Computed values

Within HSE06, Pd2AgS3 (P-3m1) is found to have a cell volume per atom of 18.7 Å³ per atom.